DFT results

silver mercury iodide (AgHg2I5) (P1), neutral Ag vacancy, 32-atom cell, μ_i = μ_i(pure element)
functional: MS0
remark: doubtful: it includes the strain energy of another functional's geometry
ΔE_f: 1.05 eV

palladium mercury phosphide (Pd5HgP) (P4/mmm), neutral Pd vacancy (12-fold site), 28-atom cell, μ_i = μ_i(pure element)
functional: optB88-vdW
remark: doubtful: it includes the strain energy of another functional's geometry
ΔE_f: 0.74 eV

intermetallic Mg3Ir2PtIn3 (P-62m), neutral N in an interstitial position, 27-atom cell, μ_i = μ_i(pure element)
functional: PET-OMAD-S (machine-learned potential)
ΔE_f: 1.16 eV

YGaAl2 (P4/mmm), neutral Ga vacancy, 32-atom cell, from the pure elements
functional: r2SCAN+SOC
ΔE_f: 1.57 eV

CaRh3O4 (Pm-3n), neutral Rh vacancy, 32-atom cell, from the pure elements
functional: MACE-MPA-0 (machine-learned potential)
ΔE_f: 0.47 eV

HfZr3CN3 (P4mm), neutral C vacancy, 32-atom cell, μ_i = μ_i(pure element)
functional: MS1
remark: doubtful: it includes the strain energy of another functional's geometry
ΔE_f: 1.44 eV

Ga3BN2P2 (P3m1), neutral Ga vacancy (site 2 of 3), 32-atom cell, from the pure elements
functional: LDA
remark: doubtful: it includes the strain energy of another functional's geometry
ΔE_f: 0.96 eV

ordered MoSe1.5Te0.5 (Pm), neutral Se vacancy (site 1 of 3), 24-atom cell, μ_i = μ_i(pure element)
functional: rVV10
ΔE_f: 2.94 eV

ordered Hf0.5Zr0.5Se1.25Te0.75 (P3m1), neutral Se vacancy (site 5 of 5), 36-atom cell, μ_i = μ_i(pure element)
functional: r2SCAN+D3(BJ)
ΔE_f: 4.28 eV

Ba2La2ZnW2O12 (R-3), neutral native W interstitial, 38-atom cell, μ_i = μ_i(pure element)
functional: r²SCAN
ΔE_f: 5.41 eV

strontium magnesium titanium oxide (SrMg2Ti2O7) (Imm2), neutral Mg antisite on the Ti site, 24-atom cell, μ_i = μ_i(pure element)
functional: SOGGA
remark: doubtful: it includes the strain energy of another functional's geometry
ΔE_f: 6.06 eV

calcium nickel zinc phosphide (Ca2Ni4ZnP3) (P-4m2), neutral Ni vacancy (site 2 of 3), 30-atom cell, μ_i = μ_i(pure element)
functional: GGA-PBEsol
ΔE_f: 1.26 eV

ordered CdSn0.5Si0.5O3 (R3), neutral Cd antisite on the Sn site, 40-atom cell, μ_i = μ_i(pure element)
functional: r²SCAN
ΔE_f: 4.84 eV

MgZnO2 (Pmc21), neutral O vacancy (site 2 of 2), 32-atom cell, from the pure elements
functional: GGA-PBEsol
ΔE_f: 4.84 eV

HfTa3C2As2 (P3m1), neutral C vacancy (next to 6 Ta), 32-atom cell, from the pure elements
functional: r2SCAN+SOC
ΔE_f: 2.12 eV

InGa2N2As (P3m1), neutral Ga vacancy (next to 4 As), 48-atom cell, from the pure elements
functional: GGA-PBEsol
remark: doubtful
ΔE_f: -0.39 eV

lanthanum zirconium oxide (La6ZrO12) (R-3), neutral native La interstitial, 38-atom cell, μ_i = μ_i(pure element)
functional: LDA
remark: doubtful: it includes the strain energy of another functional's geometry
ΔE_f: -7.83 eV

scandium indium aluminum nitride (Sc4InAl2N7) (Cm), neutral N vacancy (site 5 of 7), 42-atom cell, μ_i = μ_i(pure element)
functional: SevenNet-0 (machine-learned potential)
ΔE_f: 3.54 eV

intermetallic FePd6Al (P4/mmm), neutral Al antisite on the Fe site, 32-atom cell, μ_i = μ_i(pure element)
functional: MACE-MPA-0 (machine-learned potential)
ΔE_f: -2.04 eV

vanadium cadmium iodide (VCdI4), neutral Cd vacancy in a sheet, 36-atom cell, μ_i = μ_i(pure element)
functional: MACE-MPA-0 (machine-learned potential)
ΔE_f: 0.58 eV

scandium sulfide (Sc5S7) (C2/m), neutral S vacancy (site 4 of 4), 36-atom cell, Sc-rich growth conditions
functional: r2SCAN+D3(BJ)
ΔE_f: 0.49 eV

TeAsI (P2_1/m), neutral As antisite on the I site, 24-atom cell, μ_i = μ_i(pure element)
functional: vdW-DF3-opt1
remark: doubtful: it includes the strain energy of another functional's geometry
ΔE_f: 2.35 eV

ordered In0.5Ga0.5S0.25Se0.75 (P1), neutral Se vacancy (site 4 of 6), 32-atom cell, μ_i = μ_i(pure element)
functional: LAK
remark: doubtful: it includes the strain energy of another functional's geometry
ΔE_f: 2.25 eV

ordered Ga0.375Al0.625As (Cm), neutral As antisite on the Ga site (site 2 of 2), 64-atom cell, μ_i = μ_i(pure element)
functional: HSE
remark: doubtful: it includes the strain energy of another functional's geometry
ΔE_f: 2.48 eV